First-principles data

compound & space group & system & method & remark & effective Arrhenius activation energy at 300 °C for interstitial diffusion of Zr along [010], defect formation included [eV] \\
\hline
zirconium monosilicide & Cmcm & Zr excess of 0.2 at.% & RPBE + dilute-defect thermodynamics & the same calculation in r2SCAN missed its lab check on diffusion in compounds; a lower path may exist & 7.40 \\